Relaxed structures from a DFT study of S on C's site next to interstitial H in C (Fd-3m)

They can include metastable forms and reference structures, such as a clean host or a free molecule. Learned potentials proposed many of the starting structures, and made any amorphous part.

A periodic cell (C255HS, charge +1), relaxed in HSE06:
257
Lattice="-7.0913 7.0913 7.0913 7.0913 -7.0913 7.0913 7.0913 7.0913 -7.0913" pbc="T T T"
C 6.205 6.21 -6.203
C 7.09 5.327 -5.311
C 5.321 7.093 -5.319
C 6.206 4.435 -4.427
C 9.747 4.431 -4.432
C 4.439 6.203 -4.435
C 7.092 3.546 -3.543
C 5.324 5.317 -3.543
C 8.862 5.319 -3.545
C 3.562 7.087 -3.547
C 4.447 4.418 -2.658
C 7.978 4.432 -2.658
C 2.714 6.168 -2.66
C 6.209 6.204 -2.658
C 4.442 7.977 -2.659
C 2.672 9.763 -2.653
C 10.636 1.772 -1.774
C 1.777 3.537 -1.772
C 5.327 3.538 -1.773
C 8.863 3.545 -1.774
C 3.576 5.29 -1.768
C 7.093 5.318 -1.772
C 5.326 7.089 -1.771
C 3.562 8.866 -1.769
C 1.774 10.654 -1.769
C 1.938 6.991 -1.673
C 0.886 2.656 -0.886
C 4.435 2.654 -0.888
C 7.978 2.659 -0.889
C 11.523 2.658 -0.887
C 2.67 4.416 -0.881
C 6.209 4.43 -0.887
C 9.749 4.432 -0.887
C 4.448 6.198 -0.88
C 0.927 6.16 -0.842
C 2.714 7.978 -0.85
C 0.886 9.805 -0.85
C -0.001 0.003 0
C 1.772 1.771 0
C 5.316 1.77 -0.006
C 8.865 1.774 -0.005
C 0.002 3.542 0.002
C 3.552 3.537 0.003
C 7.093 3.546 -0.004
C 1.79 5.287 0.031
C 5.327 5.314 0.004
C 0.008 7.1 0.024
C 3.576 7.086 0.028
C 1.776 8.868 0.012
C -0.006 10.667 0.028
C 0.885 0.887 0.886
C 4.417 0.885 0.871
C 7.977 0.886 0.876
C 11.527 0.887 0.882
C -0.886 2.658 0.886
C 2.658 2.656 0.888
C 6.203 2.662 0.878
C 9.751 2.66 0.883
C 0.889 4.418 0.9
C 4.435 4.43 0.888
C 7.978 4.436 0.882
C -0.886 6.206 0.891
C 2.67 6.199 0.902
C 6.209 6.205 0.888
C 0.891 7.982 0.9
C 4.447 7.976 0.9
C -0.893 9.762 0.902
C 2.662 9.754 0.892
C 0.884 11.539 0.9
C 5.289 -0.005 1.742
C 10.637 -1.772 1.772
C 1.77 0.001 1.772
C 8.865 -0.004 1.755
C 0 1.772 1.773
C 3.541 1.771 1.77
C 7.087 1.774 1.755
C 10.645 1.773 1.764
C -1.771 3.547 1.771
C 1.773 3.538 1.78
C 5.319 3.546 1.772
C 8.863 3.554 1.764
C 0.002 5.316 1.777
C 3.552 5.315 1.782
C 7.093 5.322 1.772
C -1.776 7.093 1.777
C 1.777 7.09 1.781
C 5.327 7.091 1.781
C -0.002 8.869 1.781
C 3.548 8.862 1.777
C -1.776 10.643 1.782
C 1.77 10.64 1.777
C 4.416 -0.893 2.648
C 7.978 -0.923 2.604
C 6.168 0.887 2.604
C 9.763 0.88 2.646
C 7.971 2.672 2.646
C 0.885 -0.883 2.662
C -0.885 0.887 2.659
C 2.654 0.886 2.657
C -2.656 2.66 2.658
C 0.886 2.656 2.662
C 4.426 2.662 2.656
C -0.886 4.432 2.66
C 2.658 4.431 2.663
C 6.203 4.44 2.656
C -2.66 6.205 2.66
C 0.886 6.204 2.662
C 4.435 6.206 2.664
C -0.888 7.978 2.662
C 2.661 7.977 2.663
C -2.661 9.75 2.663
C 4.43 9.747 2.66
C 0.886 9.752 2.663
C 6.991 -0.1 3.38
C 5.286 -1.804 3.528
C 8.867 -1.785 3.542
C 0.001 0.001 3.547
C 3.537 -0.001 3.541
C -1.768 1.774 3.544
C 1.77 1.771 3.547
C 5.306 1.777 3.542
C 8.911 1.82 3.498
C 0 3.545 3.546
C 3.541 3.548 3.547
C -3.538 3.554 3.546
C 7.087 3.563 3.544
C -1.772 5.32 3.545
C 1.772 5.319 3.547
C 5.316 5.324 3.548
C -3.547 7.092 3.546
C -0.001 7.091 3.547
C 3.546 7.092 3.548
C -1.773 8.863 3.547
C 1.771 8.863 3.547
C 5.318 8.862 3.546
C -3.543 10.632 3.547
C 3.538 10.629 3.545
C 4.418 -2.673 4.429
C 7.982 -2.673 4.427
C 2.656 -0.887 4.431
C 6.16 -0.931 4.391
C 0.886 0.886 4.433
C 4.418 0.891 4.427
C -0.885 2.659 4.431
C 2.654 2.661 4.432
C 6.168 2.714 4.431
C -2.656 4.436 4.432
C 0.885 4.432 4.431
C 4.417 4.447 4.433
C 7.977 4.443 4.432
C -4.433 6.207 4.431
C -0.887 6.205 4.431
C 2.655 6.209 4.433
C 6.204 6.209 4.433
C -2.66 7.977 4.431
C 0.885 7.977 4.432
C 4.432 7.978 4.433
C -4.431 9.746 4.432
C -0.883 9.747 4.433
C 2.655 9.747 4.432
S 7.879 0.788 4.53
C 7.091 -5.32 5.318
C 5.316 -3.55 5.316
C 3.541 -1.775 5.316
C 7.099 -1.797 5.31
C 1.771 0 5.318
C 5.294 0.008 5.31
H 7.143 0.052 5.266
C 0.001 1.771 5.317
C 3.537 1.778 5.32
C -1.77 3.546 5.316
C 1.77 3.546 5.317
C 5.289 3.576 5.323
C -3.545 5.322 5.316
C -0.001 5.318 5.316
C 3.537 5.327 5.319
C 7.088 5.326 5.321
C -1.774 7.091 5.316
C 1.771 7.093 5.317
C 5.318 7.094 5.319
C -3.545 8.861 5.317
C 0.001 8.862 5.317
C 6.991 1.938 5.419
C 6.205 -6.204 6.204
C 6.205 -2.664 6.204
C 0.887 -0.886 6.204
C 4.427 -0.886 6.204
C -0.883 0.885 6.205
C 2.656 0.887 6.205
C 6.16 0.927 6.249
C -2.652 2.662 6.206
C 0.885 2.656 6.201
C 4.416 2.67 6.211
C -4.43 4.44 6.206
C -0.886 4.43 6.2
C 2.654 4.435 6.203
C 6.197 4.448 6.212
C -6.207 6.209 6.205
C -2.662 6.205 6.2
C 0.885 6.204 6.201
C 4.429 6.21 6.204
C -4.436 7.977 6.201
C -0.887 7.976 6.201
C 2.659 7.978 6.202
C 5.32 -5.318 7.089
C 3.546 -3.544 7.089
C 1.773 -1.771 7.089
C 5.321 -1.77 7.088
C 0.002 -0.001 7.092
C 3.541 0.002 7.093
C -1.768 1.77 7.093
C 1.771 1.772 7.091
C 5.286 1.79 7.123
C -3.545 3.546 7.09
C -0.001 3.538 7.082
C 3.536 3.552 7.094
C -5.322 5.324 7.093
C -1.777 5.314 7.082
C 1.77 5.317 7.085
C 5.314 5.327 7.095
C -3.554 7.091 7.082
C -0.003 7.089 7.083
C 3.546 7.093 7.088
C 4.433 -2.658 7.976
C 2.658 -0.886 7.978
C 0.887 0.885 7.977
C 4.418 0.889 7.991
C -0.885 2.654 7.974
C 2.655 2.659 7.979
C -2.662 4.43 7.974
C 0.884 4.418 7.962
C 4.43 4.435 7.979
C -4.437 6.206 7.974
C -0.894 6.198 7.961
C 2.662 6.203 7.97
C -0.006 5.29 8.833
C 3.546 -1.771 8.863
C 1.772 0.001 8.864
C 0.001 1.77 8.863
C 3.538 1.773 8.872
C -1.776 3.537 8.857
C 1.77 3.541 8.861
C -3.555 5.315 8.857
C 2.66 -2.656 9.75
C 0.886 2.655 9.748
C -0.893 4.416 9.739
C 2.662 4.427 9.747
C 0.887 -0.884 9.75
C -0.883 0.886 9.754
C 2.655 0.886 9.754
C 1.773 -1.768 10.636
C 0.001 0.001 10.638
C 1.771 1.771 10.638
C -0.002 3.537 10.632
C 0.885 0.886 11.524
C -0.888 2.656 11.523
C 1.771 0.001 12.408

A periodic cell (C255HS, net moment 1 μB), relaxed in HSE06:
257
Lattice="-7.0913 7.0913 7.0913 7.0913 -7.0913 7.0913 7.0913 7.0913 -7.0913" pbc="T T T"
C 6.203 6.204 -6.203
C 7.091 5.319 -5.319
C 5.317 7.091 -5.316
C 4.431 6.204 -4.432
C 3.545 3.546 -3.546
C 5.318 5.317 -3.549
C 3.549 7.095 -3.546
C 2.66 2.664 -2.658
C 9.745 2.66 -2.658
C 4.433 4.43 -2.663
C 7.977 4.43 -2.664
C 2.666 6.214 -2.66
C 6.205 6.202 -2.665
C 4.434 7.978 -2.662
C 2.66 9.75 -2.66
C 3.545 1.773 -1.773
C 5.319 3.536 -1.783
C 8.862 3.546 -1.774
C 1.785 3.56 -1.763
C 3.549 5.32 -1.777
C 7.092 5.311 -1.783
C 1.775 7.098 -1.773
C 5.32 7.088 -1.78
C 3.546 8.864 -1.776
C 10.605 1.774 -1.747
C 2.659 0.89 -0.885
C 9.732 0.886 -0.865
C 4.432 2.656 -0.889
C 7.976 2.654 -0.888
C 2.667 4.438 -0.883
C 6.205 4.414 -0.905
C 0.89 6.219 -0.878
C 4.434 6.198 -0.898
C 7.982 6.197 -0.9
C 2.658 7.979 -0.892
C 6.207 7.971 -0.897
C 4.431 9.75 -0.892
C 0.916 2.683 -0.847
C -0.003 0.005 0.003
C 3.545 0.002 -0.001
C 7.088 -0.001 0.002
C 10.63 -0.004 0.011
C 1.785 1.779 0.016
C 5.318 1.77 -0.002
C 8.854 1.77 0.01
C 3.548 3.543 0
C 7.092 3.535 -0.009
C 0.006 3.567 0.026
C 1.775 5.324 0.004
C 5.321 5.289 -0.031
C 8.866 5.314 -0.006
C 0.001 7.101 0.007
C 3.542 7.087 -0.012
C 7.097 7.074 -0.025
C 1.77 8.866 -0.005
C 5.317 8.858 -0.013
C 0 10.637 0
C 6.206 6.152 0.832
C 2.658 -0.884 0.885
C 6.203 -0.885 0.887
C 9.745 -0.889 0.893
C 0.888 0.89 0.891
C 4.432 0.886 0.886
C 7.972 0.885 0.892
C 11.52 0.887 0.894
C -0.885 2.668 0.898
C 2.667 2.659 0.895
C 6.205 2.654 0.883
C 9.748 2.657 0.892
C 0.89 4.443 0.901
C 4.434 4.422 0.879
C 7.981 4.417 0.876
C -0.886 6.224 0.904
C 2.66 6.205 0.886
C 0.886 7.983 0.888
C 4.431 7.962 0.862
C 2.654 9.749 0.876
C -0.887 9.752 0.888
C 0.886 11.525 0.885
C 5.317 7.014 1.689
C 3.546 -1.768 1.771
C 7.089 -1.77 1.776
C 10.634 -1.776 1.776
C 1.773 0.001 1.773
C 5.318 0.002 1.773
C 8.861 0 1.776
C 0 1.775 1.777
C 3.549 1.773 1.776
C 7.089 1.771 1.774
C 10.636 1.772 1.777
C 1.774 3.546 1.779
C 5.319 3.538 1.768
C 8.866 3.539 1.773
C -1.772 3.55 1.78
C 0 5.327 1.783
C 3.542 5.308 1.768
C 7.097 5.292 1.751
C -1.772 7.101 1.782
C 1.771 7.092 1.772
C 0 8.867 1.774
C 3.539 8.86 1.761
C -1.774 10.634 1.775
C 1.773 10.638 1.771
C 6.274 7.805 2.459
C 4.43 6.184 2.646
C 8.007 6.165 2.636
C 9.748 -2.66 2.662
C 2.654 -2.649 2.661
C 6.204 -2.647 2.669
C 0.885 -0.884 2.658
C 4.431 -0.881 2.66
C 7.978 -0.882 2.663
C -0.887 0.886 2.66
C 2.66 0.887 2.66
C 6.204 0.887 2.66
C 9.75 0.887 2.661
C -2.657 2.658 2.662
C 0.886 2.659 2.662
C 4.434 2.656 2.66
C 7.977 2.656 2.659
C -0.887 4.436 2.665
C 2.657 4.426 2.661
C 6.206 4.42 2.65
C -2.659 6.208 2.662
C 0.885 6.207 2.664
C -0.887 7.982 2.664
C 2.654 7.976 2.658
C -2.661 9.75 2.66
C 0.886 9.752 2.658
C -0.887 11.522 2.658
C 3.539 -3.534 3.55
C 1.77 -1.768 3.544
C 0 0 3.543
C 3.546 0.003 3.545
C 7.091 0.005 3.548
C -1.772 1.772 3.546
C 1.773 1.772 3.545
C 5.319 1.773 3.546
C 8.864 1.773 3.546
C -3.542 3.542 3.546
C -0.003 3.544 3.548
C 3.545 3.541 3.546
C 7.092 3.541 3.544
C -1.773 5.32 3.548
C 1.763 5.308 3.548
C 5.315 5.304 3.536
C 8.877 5.302 3.539
C 7.123 7.032 3.487
C -0.001 7.093 3.549
C 3.514 7.065 3.544
C -1.774 8.864 3.546
C 1.771 8.864 3.546
C 0 10.635 3.543
C 7.111 -3.491 3.578
C 5.317 -1.76 3.552
C 8.875 -1.757 3.551
C 4.431 -2.635 4.447
C 8.003 -2.622 4.445
C 2.658 -0.881 4.431
C 6.207 -0.875 4.439
C 0.886 0.886 4.429
C 4.434 0.889 4.431
C 7.978 0.89 4.433
C -0.887 2.658 4.431
C 2.659 2.657 4.431
C 6.205 2.658 4.432
C -2.659 4.432 4.432
C 0.881 4.426 4.433
C 4.429 4.425 4.432
C 7.979 4.428 4.429
C -0.888 6.206 4.434
C 2.641 6.184 4.432
C 6.199 6.184 4.415
C -2.661 7.978 4.431
C 0.884 7.976 4.434
C -0.887 9.746 4.427
C 4.308 7.898 4.512
C 6.274 -4.232 4.604
C 3.542 -1.761 5.323
C 7.097 -1.748 5.336
C 1.775 0 5.312
C 5.32 0.007 5.322
C 0 1.771 5.314
C 3.549 1.773 5.315
C 7.091 1.775 5.319
C -1.773 3.545 5.317
C 1.77 3.542 5.318
C 5.317 3.544 5.319
C 8.864 3.545 5.317
C -3.546 5.32 5.317
C -0.003 5.316 5.319
C 3.539 5.307 5.322
C 7.089 5.315 5.314
C -1.775 7.092 5.317
C 1.765 7.087 5.323
C 5.289 7.065 5.345
C -0.001 8.861 5.317
C 7.123 -5.26 5.378
C 5.317 -3.462 5.396
C 6.199 -6.188 6.226
C 4.43 -4.418 6.225
C 2.66 -2.658 6.205
C 4.434 -0.875 6.212
C 2.666 0.887 6.196
C 6.205 0.892 6.208
C 0.887 2.656 6.2
C 4.431 2.659 6.206
C 7.976 2.66 6.203
C -4.433 4.434 6.202
C -0.888 4.431 6.203
C 2.654 4.426 6.208
C 6.203 4.43 6.205
C -2.66 6.208 6.202
C 0.881 6.201 6.208
C 4.423 6.183 6.226
C -0.888 7.976 6.204
C 6.206 -2.605 6.257
C 5.315 -5.309 7.106
C 3.542 -3.541 7.102
C 5.321 -1.742 7.121
C 3.549 0.004 7.09
C 1.784 1.768 7.075
C 5.319 1.776 7.093
C -3.545 3.547 7.087
C -0.002 3.542 7.088
C 3.543 3.543 7.094
C -5.321 5.321 7.088
C -1.774 5.324 7.086
C 1.769 5.315 7.095
C 5.315 5.309 7.101
C 0.912 0.873 7.94
C 4.434 -2.652 7.988
C 2.667 -0.89 7.971
C 4.433 0.89 7.98
C -0.887 2.649 7.966
C 2.656 2.656 7.978
C -2.656 4.443 7.966
C 0.881 4.429 7.981
C 4.43 4.426 7.984
C 1.785 -0.01 8.849
C 0.02 1.74 8.809
C 3.548 -1.773 8.867
C 3.545 1.773 8.863
C 1.764 3.541 8.868
C -1.771 3.558 8.852
C 2.66 0.885 9.746
C -2.708 2.715 9.695
C 2.667 -2.668 9.751
C 0.872 2.649 9.761
C 3.545 0 10.636
C 1.776 1.775 10.634
S -1.588 1.738 10.672
H -0.891 0.982 11.428
C 2.659 -0.888 11.52
C 0.9 0.899 11.511
C 1.771 0.004 12.405
C 0.881 -0.882 13.291

A periodic cell (C255HS, charge -1), relaxed in r2SCAN:
257
Lattice="-7.1195 7.1195 7.1195 7.1195 -7.1195 7.1195 7.1195 7.1195 -7.1195" pbc="T T T"
C 7.122 5.341 -5.34
C 5.346 7.115 -5.341
C 6.234 4.456 -4.451
C 4.475 9.755 -4.452
C 4.453 6.232 -4.45
C 5.344 5.347 -3.558
C 8.898 5.337 -3.561
C 3.562 7.119 -3.56
C 5.352 8.884 -3.56
C 3.584 10.635 -3.562
C 3.563 3.591 -3.547
C 6.232 2.675 -2.675
C 8.012 4.443 -2.676
C 4.451 4.466 -2.669
C 6.235 6.23 -2.668
C 4.455 8.005 -2.668
C 2.672 9.771 -2.666
C 2.669 2.741 -2.62
C 3.561 1.808 -1.765
C 8.903 3.525 -1.81
C 5.339 3.565 -1.784
C 7.122 5.337 -1.779
C 3.552 5.353 -1.783
C 1.777 7.122 -1.777
C 5.342 7.121 -1.779
C 3.56 8.893 -1.777
C 1.773 10.651 -1.762
C 1.781 3.601 -1.75
C 2.672 0.915 -0.87
C 8.006 2.648 -0.909
C 11.579 2.646 -0.907
C 0.892 2.69 -0.873
C 4.451 2.68 -0.884
C 6.224 4.445 -0.9
C 9.792 4.391 -0.939
C 2.666 4.473 -0.875
C 0.888 6.235 -0.885
C 4.435 6.232 -0.904
C 2.668 8.007 -0.885
C 0.889 9.768 -0.872
C 2.664 11.569 -0.892
C 8.914 5.245 -0.067
C 3.559 0.007 0.005
C 1.782 1.793 0.013
C 5.336 1.777 0
C 8.9 1.758 -0.018
C 12.469 1.765 -0.004
C 7.113 3.531 -0.02
C 10.698 3.515 -0.029
C 0.01 3.562 0.007
C 3.555 3.568 0.006
C 5.311 5.343 -0.032
C 1.78 5.352 0.011
C -0.004 7.118 0.004
C 3.557 7.122 0
C 1.775 8.889 0.01
C -0.005 10.673 0.004
C 6.184 6.214 0.842
C 2.667 -0.888 0.891
C 6.226 -0.885 0.889
C 9.79 -0.887 0.886
C 0.897 0.886 0.893
C 4.446 0.89 0.892
C 8.008 0.883 0.884
C 11.575 0.879 0.885
C -0.865 2.645 0.89
C 9.794 2.633 0.862
C 2.668 2.675 0.898
C 6.222 2.655 0.885
C 4.44 4.448 0.886
C 7.991 4.413 0.853
C 0.892 4.454 0.897
C 2.669 6.234 0.895
C 0.887 8.004 0.896
C 4.449 8.015 0.89
C 2.666 9.789 0.889
C 0.888 11.567 0.889
C -0.886 13.348 0.888
C 8.907 3.51 1.749
C 6.99 5.267 1.674
C 3.552 -1.774 1.778
C 7.114 -1.768 1.778
C 10.68 -1.772 1.78
C 1.781 -0.003 1.781
C 5.335 0.001 1.781
C 8.898 -0.001 1.777
C 0.015 1.766 1.781
C 3.552 1.775 1.785
C 7.116 1.771 1.777
C 10.686 1.76 1.773
C -1.738 3.514 1.77
C 5.316 3.534 1.78
C 1.782 3.563 1.786
C 0.002 5.339 1.782
C 3.56 5.341 1.78
C 1.779 7.118 1.782
C 5.341 7.123 1.773
C -0.005 8.898 1.78
C 3.558 8.903 1.777
C -1.777 10.693 1.783
C 1.777 10.679 1.777
H 7.35 6.024 2.34
C 9.892 4.319 2.594
C 6.196 4.417 2.646
C 6.218 -2.65 2.67
C 9.788 -2.65 2.672
C 0.892 -0.892 2.67
C 4.443 -0.886 2.671
C 8.006 -0.884 2.668
C -0.879 0.88 2.671
C 2.666 0.886 2.673
C 6.224 0.886 2.671
C 9.791 0.883 2.668
C 0.894 2.667 2.673
C 4.435 2.656 2.67
C 8.011 2.653 2.667
C -0.882 4.44 2.666
C 2.67 4.45 2.673
C 0.889 6.229 2.669
C 4.455 6.231 2.665
C -0.895 8.01 2.669
C 2.67 8.006 2.664
C -2.662 9.821 2.674
C 0.888 9.787 2.666
C 2.666 11.57 2.667
C 5.351 5.341 3.548
C 1.78 8.89 3.548
C 7.108 -3.527 3.566
C 5.334 -1.773 3.558
C 8.896 -1.766 3.56
C 0.006 -0.004 3.562
C 3.554 -0.003 3.563
C 7.115 0.001 3.561
C 1.781 1.778 3.564
C 5.328 1.77 3.564
C 8.899 1.77 3.56
C 7.11 3.539 3.56
C 0.004 3.558 3.56
C 3.559 3.557 3.563
C -1.78 5.338 3.555
C 1.78 5.341 3.557
C -0.003 7.118 3.555
C 3.564 7.117 3.553
C -3.558 7.183 3.562
C -1.775 8.916 3.559
C 0.002 10.681 3.556
C 3.555 10.677 3.551
C 6.228 -4.438 4.45
C 4.449 -2.673 4.442
C 9.785 -0.883 4.448
C -0.888 2.669 4.449
C 6.218 2.656 4.448
C -2.671 4.449 4.443
C 0.891 4.455 4.444
C 4.455 4.452 4.447
C -0.893 6.232 4.445
C 2.672 6.228 4.443
C 6.259 6.246 4.432
C 0.888 8.003 4.44
C 4.455 8.004 4.44
C 2.669 9.77 4.43
C 8.007 -2.647 4.457
C 2.668 -0.895 4.45
C 6.226 -0.887 4.451
C 0.892 0.888 4.454
C 4.441 0.883 4.456
C 8.005 0.886 4.453
C 2.668 2.668 4.455
C 7.977 4.365 4.518
C -4.395 6.325 4.508
C -2.659 8.04 4.452
C 5.342 -3.562 5.333
C 3.56 -1.797 5.328
C 7.122 -1.772 5.34
C 1.779 -0.006 5.346
C 5.335 -0.007 5.342
C 0.002 1.785 5.34
C 7.112 1.772 5.346
C -1.782 3.563 5.337
C 1.777 3.572 5.333
C 5.337 3.557 5.34
C -3.557 5.35 5.342
C -0.003 5.345 5.334
C 3.563 5.342 5.334
C 7.123 5.33 5.342
C -1.781 7.127 5.337
C 1.78 7.114 5.33
C 5.348 7.115 5.334
C -0.001 8.891 5.329
C 3.565 8.883 5.324
C 7.121 -5.314 5.36
C 3.553 1.772 5.353
C -5.335 7.162 5.367
C 6.243 -2.672 6.221
C 0.905 -0.902 6.235
C 4.453 -0.906 6.225
C -0.884 0.893 6.233
C 6.219 0.884 6.237
C -2.673 2.672 6.227
C 0.889 2.695 6.216
C 4.442 2.668 6.235
C -0.894 4.46 6.225
C 2.67 4.459 6.224
C 6.225 4.451 6.234
C -6.223 6.232 6.229
C -2.667 6.236 6.233
C 0.888 6.232 6.223
C 4.454 6.23 6.225
C -0.892 8.008 6.225
C 2.672 7.997 6.216
C 2.654 0.876 6.251
C 5.364 -1.802 7.105
C 0.009 0.003 7.135
C 3.548 -0.047 7.135
C -1.784 1.79 7.121
C 1.766 1.823 7.107
C 5.321 1.773 7.13
C -3.564 3.564 7.117
C -0.009 3.581 7.114
C 3.557 3.573 7.119
C -5.341 5.341 7.118
C -1.783 5.349 7.119
C 1.778 5.347 7.115
C 5.339 5.34 7.12
C -7.114 7.118 7.118
C -0.002 7.119 7.115
C 3.563 7.114 7.113
C 2.765 -1.14 7.928
C 4.532 -2.752 7.974
C 6.23 -0.895 8.007
C 4.419 0.876 8.033
C 0.843 1.017 7.999
C -0.92 2.714 8.01
C 2.665 2.702 8.008
C 6.221 2.668 8.014
C -2.682 4.463 8.008
C 0.885 4.467 8.006
C 4.45 4.459 8.01
C 3.682 -1.922 8.831
C 5.333 -0.005 8.9
C 3.553 1.835 8.92
C -0.053 1.859 8.895
C -1.8 3.586 8.896
C 1.772 3.589 8.903
C 2.034 -0.754 9.041
C 1.607 0.454 9.069
C 4.453 -0.904 9.769
C -0.884 0.913 9.791
C -2.678 2.68 9.786
C 0.872 2.729 9.809
C 2.637 1.088 9.88
S 1.735 -1.596 10.441
C 0.023 0.077 10.707
C -1.786 1.791 10.672
C 1.78 1.903 10.763
C 0.888 0.945 11.597
C -0.884 0.889 13.348
